Mg$_2$LaPt [No. 63]
functional: optB86b-vdW
remark: doubtful: it includes the strain energy of another functional's geometry
formation energy: -0.71 eV per atom

Ti$_5$MnPt$_6$ [No. 71]
functional: BEEF-vdW
remark: doubtful: it includes the strain energy of another functional's geometry
formation energy: -0.79 eV per atom

BiO$_2$ [No. 15]
functional: SevenNet-0 (machine-learned potential)
formation energy: -1.04 eV per atom

chalcopyrite ZnGeSb$_2$ [No. 122]
functional: vdW-DF3-opt2
formation energy: 0.02 eV per atom

Ga$_2$Al$_2$SbP$_3$ [No. 6]
functional: SevenNet-0 (machine-learned potential)
formation energy: -0.41 eV per atom

GeSb2Te4 [Pbam]
functional: rev-vdW-DF2
formation energy: -0.02 eV per atom
experiment: GeSb2Te4 (layered tetradymite-like, R-3m): formation enthalpy -79.14 kJ/mol (298 K, silver-saturated, extrapolated from 455-505 K, EMF of galvanic cells)

Nb$_2$S$_5$ [No. 15]
functional: DFT-PBEsol
formation energy: -0.75 eV per atom

HfZrGe [No. 189]
functional: MACE-MPA-0 (machine-learned potential)
formation energy: -0.63 eV per atom

Ti$_3$NiS$_6$ [No. 148]
functional: r2SCAN+rVV10
remark: doubtful: it includes the strain energy of another functional's geometry
formation energy: -1.49 eV per atom

FeGa$_4$Al [No. 140]
functional: DFT (r2SCAN)
formation energy: -0.06 eV per atom

NaLiMn$_3$Te$_4$ [No. 8]
functional: DFT-PBEsol
formation energy: -0.19 eV per atom

FrLiHgSe$_2$ [No. 119]
functional: DFT-PBEsol
formation energy: -0.89 eV per atom

VGaO$_2$ [No. 166]
functional: DFT (r2SCAN)
formation energy: -1.88 eV per atom

HfZrNb$_4$Al$_8$ [No. 123]
functional: DFT-PBEsol
formation energy: -0.38 eV per atom

Zr2Sn2SSe7 [P3m1]
functional: rev-vdW-DF2
formation energy: -0.87 eV per atom

Ti$_2$Ni$_3$Cu$_3$ [No. 155]
functional: DFT (LDA)
remark: doubtful: it includes the strain energy of another functional's geometry
formation energy: -0.28 eV per atom

MgCd$_3$S$_3$Se [No. 156]
functional: MACE-MPA-0 (machine-learned potential)
formation energy: -0.82 eV per atom

NiCoRuSi$_2$ [No. 51]
functional: MACE-MPA-0 (machine-learned potential)
formation energy: -0.37 eV per atom

Nb$_3$W$_6$TaMo$_2$ [No. 71]
functional: DFT (LDA)
remark: doubtful: it includes the strain energy of another functional's geometry
formation energy: -0.07 eV per atom

BaBiO$_3$ [No. 2]
functional: DFT-PBEsol
formation energy: -1.94 eV per atom

Rb3KIn4Sb4H4 [R3m]
functional: DFT-PBEsol
formation energy: -0.27 eV per atom

Co$_6$Si$_3$Ge [No. 8]
functional: DFT (r2SCAN)
formation energy: -0.21 eV per atom

InAl$_4$N$_5$ [No. 82]
functional: DFT (r2SCAN)
formation energy: -1.28 eV per atom

AlGa$_3$TeS$_2$Se [No. 8]
functional: DFT (LDA)
remark: doubtful: it includes the strain energy of another functional's geometry
formation energy: -0.64 eV per atom

BaPbCu$_4$O$_4$ [No. 119]
functional: DFT (r2SCAN)
formation energy: -1.13 eV per atom

Ni$_3$In$_4$ [No. 12]
functional: hybrid DFT (HSE06)
remark: doubtful: it includes the strain energy of another functional's geometry
formation energy: -0.16 eV per atom

KAgHfS$_3$ [No. 63]
functional: DFT (r2SCAN)
formation energy: -1.34 eV per atom

CaGeO$_3$ [No. 140]
functional: DFT-PBEsol
formation energy: -2.35 eV per atom
experiment: CaGeO3 (triclinic, P-1): formation enthalpy -1285.3 kJ/mol, or -2.6642 eV/atom (298 K)

Ag$_8$SbAsP [No. 5]
functional: r2SCAN+SOC
remark: doubtful: it includes the strain energy of another functional's geometry
formation energy: 0.12 eV per atom

FeGa4In [I4/mcm]
functional: DFT-PBEsol
formation energy: -0.03 eV per atom

Nb12Ga6B5C [P-31m]
functional: optB88-vdW
remark: doubtful: it includes the strain energy of another functional's geometry
formation energy: -0.50 eV per atom

Ba$_2$SrFe$_2$SnO$_9$ [No. 164]
functional: DFT-PBEsol
formation energy: -2.09 eV per atom